Simulation summary

| compound | case | functional | remark | binding energy of the Co 2p3/2 photoemission line (zero at the Fermi level, calibrated using one measured line) [eV] |
|---|---|---|---|---|
| bare Co(0001) | surface Co atom (bonded to 9 Co, and to 2 C and Ru of the adsorbate; 0.1 Å above the adsorbate-free surface's top heavy atom) beside intact adsorbed (benzene)(1,3-cyclohexadiene)ruthenium, coverage 1.19 per nm² | RPBE ΔSCF on r2SCAN+rVV10 geometries | its lab check passed, but had no case like this; partly dissociated, with a bond stretched by over 18%; its calibration, in a metal, may not carry over; about the mean of a spin-split line | 778.38 |